First-principles data

AcNpO4 [P2_1/c] by r²SCAN => density 9.30 g/cm³, energy above competing phases -36 meV/atom, cohesive energy 6.77 eV/atom
B4CLiN3 [Cmcm] by r²SCAN => density 2.02 g/cm³, energy above competing phases 67 meV/atom, cohesive energy 6.37 eV/atom
CuH2K [Fddd] by r²SCAN => density 2.75 g/cm³, energy above competing phases -30 meV/atom, cohesive energy 2.55 eV/atom
Ba2CaWO6 [I4/m] by r²SCAN => density 6.66 g/cm³, energy above competing phases -69 meV/atom, cohesive energy 6.19 eV/atom
BaCdOS [P6_3mc] by r2SCAN+rVV10 => density 5.26 g/cm³, energy above competing phases -24 meV/atom, cohesive energy 4.29 eV/atom
Ag2BaSe4Sn [I222] by GGA-PBE => density 5.55 g/cm³, energy above competing phases -30 meV/atom, cohesive energy 3.32 eV/atom [experiment: density 5.941 g/cm³ (orthorhombic, X-ray density)]
Fe5O4(BO3)2 [P1] by r2SCAN+U => density 3.64 g/cm³
Tl2CO3 [C2/m] by r2SCAN+rVV10 => density 7.60 g/cm³, cohesive energy 4.74 eV/atom [experiment: density 7.11 g/cm³ (monoclinic, 298 K)]
SiTiY [P4/nmm] by r²SCAN => density 4.41 g/cm³, energy above competing phases -35 meV/atom, cohesive energy 5.23 eV/atom
alpha-quartz germania [P3_121] by r²SCAN => density 4.26 g/cm³, cohesive energy 4.95 eV/atom [experiment: density 4.228 g/cm³ (hexagonal, α-quartz type), cohesive energy 4.9094 eV per atom (hexagonal, 0 K)]
MnO5Sr4 [C2] by r2SCAN+U => density 5.04 g/cm³
orthorhombic copper germanate [Pmma] by r²SCAN => density 5.03 g/cm³, energy above competing phases 31 meV/atom, cohesive energy 4.62 eV/atom [experiment: density 5.11 g/cm³]
Cr3O16Se9Si11 [P-3m1] by r²SCAN => density 3.32 g/cm³, energy above competing phases 24 meV/atom, cohesive energy 5.43 eV/atom
BaIr5P2V [P4/mmm] by r²SCAN => density 13.12 g/cm³, cohesive energy 6.26 eV/atom, states at Fermi level 0.35 per eV per atom
ZrRh6Si4 [P-6m2] by r²SCAN => density 8.81 g/cm³, cohesive energy 6.15 eV/atom, states at Fermi level 0.34 per eV per atom
A15 SnTa3 by GGA-PBE => density 14.59 g/cm³, cohesive energy 6.93 eV/atom, states at Fermi level 1.33 per eV per atom
nickel trifluoride (NiF3) [R-3] by r2SCAN+U => density 4.48 g/cm³, energy above competing phases -94 meV/atom
sodium yttrium oxide (NaYO2) [C2/c] by r²SCAN => density 4.40 g/cm³, energy above competing phases -124 meV/atom, cohesive energy 5.77 eV/atom
GeLi2Ni [F-43m] by r²SCAN => density 5.00 g/cm³, energy above competing phases 23 meV/atom, cohesive energy 3.27 eV/atom, states at Fermi level 0.41 per eV per atom
full-Heusler Fe2GaV by r²SCAN => density 7.93 g/cm³, energy above competing phases 16 meV/atom, cohesive energy 4.37 eV/atom, states at Fermi level 0.348 per eV per atom
Ga3OsTb [Pm-3m] by GGA-PBE => density 10.38 g/cm³, energy above competing phases -5 meV/atom, states at Fermi level 0.42 per eV per atom
CsSrRu4As4 [P4/mmm] by GGA-PBEsol => density 7.19 g/cm³, states at Fermi level 0.40 per eV per atom
RhScW2 [P4mm], spin polarisation off by r²SCAN => density 13.16 g/cm³, cohesive energy 6.71 eV/atom, states at Fermi level 0.67 per eV per atom
Ca2Cu15Mg2 [R-3m] by r²SCAN => density 6.67 g/cm³, energy above competing phases 40 meV/atom, cohesive energy 3.55 eV/atom, states at Fermi level 0.36 per eV per atom